Rh substituting for one Si atom at a depth of 2.5 Å in Si-terminated tetragonal MoSi2(112) by RPBE on rescaled rev-vdW-DF2 geometries (remark: the same calculation in rev-vdW-DF2 missed its lab check on pure metals) => substitution energy (Rh taken from solid Rh, Si returned to solid Si) 1.51 eV, segregation energy (from the like site 4.4 Å deep, negative if this site is favored) -0.78 eV
substitutional Cl at a site 3.0 Å below the Ru(10-10) surface by BEEF-vdW on rescaled rev-vdW-DF2 geometries (remark: the same calculation in rev-vdW-DF2 missed its lab check on pure metals) => substitution energy (Cl taken from gaseous HCl minus ½ H2, Ru returned to solid Ru) 4.56 eV, segregation energy (from the like site 4.6 Å deep, negative if this site is favored) 0.01 eV
Cu substituting for one Si atom at a depth of 2.6 Å in Si-terminated RhSi(011) (MnP structure), shortest axis b, longest axis c by r2SCAN+rVV10 on rescaled rev-vdW-DF2 geometries (remark: the same calculation in rev-vdW-DF2 missed its lab check on pure metals) => substitution energy (Cu taken from solid Cu, Si returned to solid Si) 2.68 eV, segregation energy (from the like site 4.2 Å deep, negative if this site is favored) 0.09 eV
Cu substituting for one Si atom at a depth of 4.9 Å in Ni/Si-terminated NiSi(111), shortest axis b, longest axis c by rev-vdW-DF2 (remark: this method missed its lab check on pure metals) => substitution energy (Cu taken from solid Cu, Si returned to solid Si) 1.23 eV